Task: estimate the DFT (PBEsol) result for the tetragonal chromium disilicide(110) surface (No. 139) (film thickness 13.1 Å) (remark: doubtful).
Answer: E_vac − EF 4.28 eV
When CrSi2 (P6222) is measured, the work function is 3.9 eV (approximate mid-value of reported values).

Task: estimate the DFT (PBE) result for the (001) surface of SrRuO3 (Pnma) (8.3 Å film).
Answer: E_vac − EF 4.62 eV
Measurements on SrRuO3 (Pnma) find a work function of 5.3 eV.

Q: What does r2SCAN meta-GGA give for a Ga-on-Ge substitution in a sheet of ordered Sn₀.₅Ge₀.₅SSe (16.7% Ga substitution) (remark: doubtful)?
A: The E_vac − EF is 6.46 eV.

Q: What does DFT (PBE) give for the rhombohedral Be₂Co₄GaGe(11-20) surface (No. 166) (film thickness 5.8 Å)?
A: The E_vac − EF is 4.55 eV.

Q: What does DFT-LDA give for the orthorhombic ScNbB₂(100) surface (No. 31) (film thickness 9.5 Å)?
A: The E_vac − EF is 3.80 eV.

Q: What does r2SCAN meta-GGA give for the orthorhombic MoSi₂C₃(010) surface (No. 44) (film thickness 19.2 Å)?
A: The E_vac − EF is 5.23 eV.

Task: estimate the WC result for the alpha-strontium disilicide(001) surface (film thickness 4.9 Å).
Answer: E_vac − EF 3.13 eV

Q: What does DFT (PBEsol) give for the (010) surface of MnFe3 (Cmmm) (7.9 Å film) (remark: doubtful)?
A: The E_vac − EF is 4.92 eV.

Task: estimate the DFT (PBE) result for the monoclinic LiSn(110) surface (No. 10) (film thickness 8.1 Å).
Answer: E_vac − EF 3.97 eV

Q: What does DFT-LDA give for the orthorhombic PdNiSi₂(110) surface (No. 25) (film thickness 11.4 Å)?
A: The E_vac − EF is 5.00 eV.

Q: What does DFT (PBEsol) give for the hexagonal ordered Sr₀.₅Ca₀.₅Mg₂(10-10) surface (No. 186) (film thickness 11.0 Å)?
A: The E_vac − EF is 2.96 eV.

Task: estimate the DFT-LDA result for a Pb-on-In substitution in a sheet of indium monoselenide (substituted fraction x = 1/18).
Answer: E_vac − EF 5.09 eV

Q: What does DFT (PBE) give for the (001) surface of Ru2GaBi (P21) (5.1 Å film)?
A: The E_vac − EF is 3.82 eV.

Q: What does DFT (PBE) give for the (10-10) surface of L11 PtCu (R-3m) (3.9 Å film)?
A: The E_vac − EF is 5.25 eV.

Q: What does DFT-LDA give for the trigonal WMo₂(10-10) surface (No. 164) (film thickness 7.6 Å)?
A: The E_vac − EF is 4.47 eV.

Task: estimate the DFT (PBE) result for a (110) surface slab of GaCo (≈12 Å thick, Ga → Ti substitution at the outermost Ga sites).
Answer: E_vac − EF 4.62 eV

Task: estimate the r2SCAN meta-GGA result for the monoclinic Au₅Ag(110) surface (No. 12) (film thickness 10.9 Å).
Answer: E_vac − EF 4.83 eV

Task: estimate the DFT (PBE) result for the silver(110) surface (film thickness 8.8 Å).
Answer: E_vac − EF 4.21 eV
In the lab, it shows a work function of 4.52 eV (single crystal, (110) face, photoelectric).

Q: What does DFT (PBE) give for an As-on-Se substitution (site 4 of 8) in a sheet of ordered Sn₀.₅Ge₀.₅Sb₂Se₄ (12.5% As substitution) (remark: doubtful)?
A: The E_vac − EF is 5.26 eV.

Task: estimate the DFT-LDA result for the tetragonal lanthanum dicarbide(001) surface (film thickness 13.1 Å).
Answer: E_vac − EF 4.38 eV

Task: estimate the DFT (PBEsol) result for a Br-on-Se substitution in a sheet of NbSSe (8.33% Br substitution) (remark: doubtful).
Answer: E_vac − EF 5.85 eV

Task: estimate the DFT (PBE) result for the orthorhombic Ta₃Ti(010) surface (No. 65) (film thickness 4.7 Å).
Answer: E_vac − EF 4.50 eV

Task: estimate the DFT (PBEsol) result for the α-tantalum(110) surface (film thickness 9.3 Å).
Answer: E_vac − EF 4.91 eV
Measurements on it find a work function of 4.82 eV (bcc, single crystal, (110) face).

Q: What does r2SCAN meta-GGA give for the orthorhombic ordered Zr₀.₅Ti₀.₅Si(010) surface (No. 31) (film thickness 6.8 Å)?
A: The E_vac − EF is 2.60 eV.

Task: estimate the DFT-LDA result for the (110) surface of Ta2TiC3 (I4/mmm) (8.8 Å film) (remark: doubtful).
Answer: E_vac − EF 4.02 eV

Task: estimate the DFT-LDA result for the hexagonal BaAlSi(11-20) surface (No. 187) (film thickness 4.3 Å).
Answer: E_vac − EF 3.19 eV

Q: What does r2SCAN meta-GGA give for the (110) surface of IrCo2Ni (Pmmm) (4.2 Å film) (remark: not the ground state)?
A: The E_vac − EF is 5.08 eV.

Q: What does DFT (PBEsol) give for the orthorhombic FeCoNi(010) surface (No. 44) (film thickness 7.0 Å)?
A: The E_vac − EF is 4.74 eV.

Q: What does DFT (PBEsol) give for the (0001) surface of 4H-Cu (P63/mmc) (14.5 Å film)?
A: The E_vac − EF is 4.94 eV.
Experiment gives Cu (Fm-3m) a work function of 4.59 eV.

Q: What does DFT (PBEsol) give for the (100) surface of rutile VO2 (P42/mnm) (11.3 Å film)?
A: The E_vac − EF is 5.73 eV.
Measurements on VO2 (P21/c) find a work function of 4.81 eV.

Task: estimate the r2SCAN meta-GGA result for the tetragonal MgCu(110) surface (No. 99) (film thickness 6.6 Å).
Answer: E_vac − EF 3.94 eV

Task: estimate the DFT (PBEsol) result for an As-on-Se substitution in a sheet of gallium selenide (substituted fraction x = 1/18).
Answer: E_vac − EF 5.51 eV